Computed values

When Sc3Ag2 (space group I4/mmm) is calculated with HISS, the electronic density of states near the Fermi level (within about 0.2 eV) is 0.551 states/eV per atom.
When FeSi-type CrGe (+0.75% uniaxial deformation along [111]) is calculated with HSE06, the electronic density of states near the Fermi level (within about 0.2 eV) is 0.376 states/eV per atom, the spin polarization near the Fermi level is -6.81 %, the largest local magnetic moment (spin contribution) is 3.668 μB, the energy relative to the unstrained structure is -3.731 meV atom⁻¹ and the uniaxial stress (tension positive) is -1.518 GPa.
When Gd2C (space group R-3m) (-1% uniaxial deformation along [0001]) is calculated with PBEsol+U, the electronic density of states near the Fermi level (within about 0.2 eV) is 0.586 states/eV per atom, the ⟨vF⟩ is 3.094 10⁵ m/s, the spin polarization near the Fermi level is -4.08 % and the largest local magnetic moment (spin contribution) is 7.066 μB.
When CoPdNiSi6 (space group P3m1) is calculated with r²SCAN, the electronic density of states near the Fermi level (within about 0.2 eV) is 0.168 states/eV per atom.